We ran r2SCAN+rVV10 shifted to the HSE06 gap on Na4TlCl5 [Immm] and found that its refractive index at long wavelengths is 1.74, its electronic permittivity is 3.04, its refractive index at 589 nm is 1.78, its birefringence at long wavelengths is 0.055, its birefringence at 589 nm is 0.067 and its Abbe number is 25.

We ran r2SCAN meta-GGA on Cu2FeGa [P4/mmm] and found that its largest spin moment within a sphere is 2.57 μB.

We ran r2SCAN+rVV10 on Cs4Ho3ErSe8 [R-3m] and found that its distance to the next valence band is 0.00 eV.

We ran r2SCAN meta-GGA on Y2PdZn2 [C2/m] and found that its colour CIELAB (L*) is 82, its colour CIELAB (a*) is 1, its colour CIELAB (b*) is 12 and its colour CIELAB (C*) is 12.

When CrO3 [Ama2] is calculated with r2SCAN+rVV10, the mean electron effective mass is 7.80 electron masses.

We ran r2SCAN meta-GGA on MgB [R-3m] and found that its mean Bader charge (Mg) is 1.06 e and its mean Bader charge (B) is -1.06 e.

We ran r2SCAN meta-GGA on Ba2PbB6O12 [R-3c] and found that its shear modulus is 17.2 GPa, its Young's modulus is 46.4 GPa, its Poisson ratio is 0.35, its density is 4.36 g/cm³, its hydrostatic bulk modulus is 41.6 GPa and its universal anisotropy index is 5.4.

When PS2 [C2] is calculated with r2SCAN+rVV10, the electron mass (at 5° from a) is 0.79 m_e, the electron mass (along b) is 0.80 m_e and the electron mass (at 5° from the normal to the ab plane) is 0.97 m_e.

When AlHBr4 [C2/c] is calculated with r2SCAN+rVV10, the energy above hull is 58 meV/atom, the cohesive energy is 2.86 eV/atom and the density is 3.42 g/cm³.

We ran r2SCAN+rVV10 on K2TeS4 [C2/m] and found that its electrons per atom (filled shells, K 3p) is 6.0, its band centre from the valence band top (filled shells, K 3p) is -13.53 eV, its electrons per atom (filled shells, Te 5s) is 1.9, its band centre from the valence band top (filled shells, Te 5s) is -10.55 eV, its electrons per atom (filled shells, Te 5p) is 3.7 and its band centre from the valence band top (filled shells, Te 5p) is -2.81 eV.

When Ag8ZnGa2 [C2/m] is calculated with r2SCAN meta-GGA, the absorption of a small sphere in water (400 to 700 nm) is 18 μm²/μm³ and the absorption of a small sphere in water (700 to 1350 nm) is 2.1 μm²/μm³.

When Ca2ZnF6 [P21/c] is calculated with r2SCAN meta-GGA, the electron density of states mass is 0.59 m_e, the effective density of conduction states at 300 K is 1.1e+19 per cm³, the distance to the next conduction band is 2.00 eV, the hole density of states mass is 37 m_e, the effective density of valence states at 300 K is 5.6e+21 per cm³ and the distance to the next valence band is 0.00 eV.

When K2FeCr2O8·2H2O [P-1] is calculated with r2SCAN+U, the energy above hull is 22 meV/atom and the density is 2.85 g/cm³.

We ran r2SCAN+rVV10 on Li3Cr2PaTe6 [C2/m] and found that its states at the Fermi level per eV per atom of its element (Cr 3d) is 0.53, its states at the Fermi level per eV per atom of its element (Pa 6d) is 0.085, its states at the Fermi level per eV per atom of its element (Pa 5f) is 1.34, its states at the Fermi level per eV per atom of its element (Te 5s) is 0.010 and its states at the Fermi level per eV per atom of its element (Te 5p) is 0.14.

We ran r2SCAN meta-GGA on Ni2CoSb [P4/mmm] and found that its quadrupole coupling size (Co) is 18.6 MHz, its highest NQR line (Co) is 3.99 MHz, its field gradient Vzz (Sb) is 1.72 ×10²¹ V/m², its field gradient's asymmetry (Sb) is 0.00, its quadrupole coupling size (Sb) is 22.5 MHz and its highest NQR line (Sb) is 6.76 MHz.

We ran r2SCAN shifted to the HSE06 gap with spin–orbit coupling on Na2TlCl3 [Pmc21] and found that its refractive index at long wavelengths is 1.83, its electronic permittivity is 3.36, its refractive index at 589 nm is 1.89, its birefringence at long wavelengths is 0.015, its birefringence at 589 nm is 0.018 and its Abbe number is 22.

We ran r2SCAN meta-GGA on NiGaAl4 [I41/amd] and found that its mean Bader basin volume (Ni) is 30.9 Å³, its mean Bader basin volume (Ga) is 30.6 Å³ and its mean Bader basin volume (Al) is 9.2 Å³.

We ran r2SCAN+rVV10 on Tl2CdSiS4 [I-42m] and found that its distance to the next valence band is 0.61 eV.

We ran r2SCAN meta-GGA on Li7Ge2 [Cmmm] and found that its unscreened plasma energy of free electrons is 2.47 eV, its least unscreened plasma energy over polarisations is 1.21 eV, its lowest plasmon is 12.67 eV, its interband onset is 0.51 eV, its sunlight absorbed by an opaque piece is 53 % and its daylight through a 10 nm film is 22 %.

We ran r2SCAN meta-GGA on YIrIn4Ga [P4/mmm] and found that its states at Fermi level with spin-orbit coupling is 0.32 per eV per atom.

We ran r2SCAN meta-GGA on KBrO2F2 [Cmcm] and found that its formation energy is -1.15 eV per atom.

We ran r2SCAN meta-GGA on C40 VSi2 [P6222] and found that its states at the Fermi level is 0.52 per eV per atom.

When Rh2ZrAl [Fm-3m] is calculated with r2SCAN meta-GGA, the mean Bader basin volume (Rh) is 21.0 Å³, the mean Bader basin volume (Zr) is 12.1 Å³ and the mean Bader basin volume (Al) is 8.2 Å³.

When Rb2PtSeS [Imm2] is calculated with r2SCAN+rVV10 shifted to the HSE06 gap, the refractive index at 589 nm (along a) is 2.82, the refractive index at 589 nm (along b) is 2.06 and the refractive index at 589 nm (along c) is 2.42.